First-principles data

| crystal | space group | method | result |
|---|---|---|---|
| C₂H₆AlCl₃Se | Pbcm | r²SCAN+rVV10 | nearest neighbours (C–H) 1.09 Å; nearest neighbours (C–Se) 1.95 Å; nearest neighbours (Al–Cl) 2.13 Å |
| Mg₄Pt₇Si₆ | Im3̄m | DFT-r2SCAN | nearest neighbours (Pt–Si) 2.48 Å; nearest neighbours (Mg–Pt) 2.84 Å |
| Na5CmO4 | Immm | DFT-r2SCAN | nearest neighbours (Na–O) 2.27 Å; nearest neighbours (Cm–O) 2.38 Å |
| Ce₄CBr₄Cl | C2/m | r²SCAN+U | nearest neighbours (Ce–C) 2.54 Å; nearest neighbours (Ce–Br) 2.99 Å; nearest neighbours (Ce–Cl) 3.07 Å |
| FeTiSbO₆ | P3̄1c | r²SCAN+U | nearest neighbours (Ti–O) 1.97 Å; nearest neighbours (Sb–O) 1.99 Å; nearest neighbours (Fe–O) 2.07 Å |
| Li₆Sr₃Ta₂O₁₁ | Pmma | DFT-r2SCAN | nearest neighbours (Li–O) 1.80 Å; nearest neighbours (Ta–O) 1.86 Å; nearest neighbours (Sr–O) 2.47 Å |
| CoZr₃Se₆ | R3̄ | DFT-r2SCAN | nearest neighbours (Co–Se) 2.60 Å; nearest neighbours (Zr–Se) 2.70 Å |
| PtAsO4 | I41md | DFT-r2SCAN | nearest neighbours (As–O) 1.88 Å; nearest neighbours (Pt–O) 2.01 Å |
| Rb₂La₂PuO₆ | C2/m | r²SCAN+U | nearest neighbours (Pu–O) 2.21 Å; nearest neighbours (La–O) 2.39 Å; nearest neighbours (Rb–O) 2.97 Å |
| CsKHgF₆ | P3m1 | DFT-r2SCAN | nearest neighbours (Hg–F) 2.08 Å; nearest neighbours (K–F) 2.94 Å; nearest neighbours (Cs–F) 2.96 Å |
| Eu₂VF₈ | P1̄ | r²SCAN+U | nearest neighbours (V–F) 1.87 Å; nearest neighbours (Eu–F) 2.32 Å |
| ZrO2 | Pbca | DFT-r2SCAN | nearest neighbours (Zr–O) 2.04 Å |
| Ta₅Sb | Cmmm | DFT-r2SCAN | nearest neighbours (Ta–Ta) 2.83 Å; nearest neighbours (Ta–Sb) 2.90 Å |
| Er₃AmS₆ | P2₁/m | DFT-r2SCAN | nearest neighbours (Er–S) 2.63 Å; nearest neighbours (Am–S) 2.85 Å |
| AgAuTe₂S₂ | P2/c | r²SCAN+rVV10 | nearest neighbours (Au–S) 2.40 Å; nearest neighbours (Te–S) 2.45 Å; nearest neighbours (Ag–S) 2.67 Å |
| Pt₅CdGe | P4/mmm | DFT-r2SCAN | nearest neighbours (Pt–Ge) 2.52 Å; nearest neighbours (Pt–Cd) 2.80 Å |
| Cs₂KSmCl₆ | Fm3̄m | r²SCAN+rVV10 | nearest neighbours (Sm–Cl) 2.67 Å; nearest neighbours (K–Cl) 2.92 Å; nearest neighbours (Cs–Cl) 3.96 Å |
| CsNaPtBr₆ | P312 | r²SCAN+rVV10 | nearest neighbours (Pt–Br) 2.48 Å; nearest neighbours (Na–Br) 2.89 Å; nearest neighbours (Cs–Br) 3.55 Å |
| Cu2Au5Zn2 | C2/m | DFT-r2SCAN | nearest neighbours (Au–Zn) 2.59 Å; nearest neighbours (Cu–Au) 2.61 Å |
| Sc4Hf3TiN8 | R-3m | DFT-r2SCAN | nearest neighbours (Ti–N) 2.21 Å; nearest neighbours (Hf–N) 2.22 Å; nearest neighbours (Sc–N) 2.25 Å |
| Ti₆Sn₂Si | P6̄2m | DFT-r2SCAN | nearest neighbours (Ti–Si) 2.49 Å; nearest neighbours (Ti–Sn) 2.79 Å |
| NbFeGe | Pnma | DFT-r2SCAN | nearest neighbours (Fe–Ge) 2.44 Å; nearest neighbours (Nb–Ge) 2.64 Å |
| Lu₂Br₃ | C2/m | r²SCAN+rVV10 | nearest neighbours (Lu–Br) 2.75 Å |
| Y₂TiGaN | P4/mmm | DFT-r2SCAN | nearest neighbours (Ti–N) 2.04 Å; nearest neighbours (Y–N) 2.41 Å; nearest neighbours (Y–Ga) 3.16 Å |
| Ti₃IrPtIn₃ | P6̄ | DFT-r2SCAN | nearest neighbours (Ti–Ir) 2.65 Å; nearest neighbours (Ti–Pt) 2.74 Å; nearest neighbours (Pt–In) 2.87 Å |
| Ca₂Cu₅Ga₄ | Fmmm | DFT-r2SCAN | nearest neighbours (Cu–Ga) 2.43 Å; nearest neighbours (Ca–Ga) 3.05 Å |
| CoInGaO₄ | Imma | r²SCAN+U | nearest neighbours (Ga–O) 1.88 Å; nearest neighbours (Co–O) 2.13 Å; nearest neighbours (In–O) 2.15 Å |
| Mg2ZrPt3 | P-3m1 | DFT-r2SCAN | nearest neighbours (Mg–Pt) 2.72 Å; nearest neighbours (Zr–Pt) 2.72 Å |
| KPbNpCl₆ | P3̄1c | r²SCAN+rVV10 | nearest neighbours (Np–Cl) 2.75 Å; nearest neighbours (Pb–Cl) 2.89 Å; nearest neighbours (K–Cl) 3.10 Å |
| BiSbO₃ | C2/c | DFT-r2SCAN | nearest neighbours (Sb–O) 1.97 Å; nearest neighbours (Bi–O) 2.28 Å |
| Ti₆P₂N | C2/m | DFT-r2SCAN | nearest neighbours (Ti–N) 2.06 Å; nearest neighbours (Ti–P) 2.48 Å |
| Gd₂SiBr₂ | P3̄m1 | r²SCAN+rVV10 | nearest neighbours (Gd–Si) 2.89 Å; nearest neighbours (Gd–Br) 2.97 Å |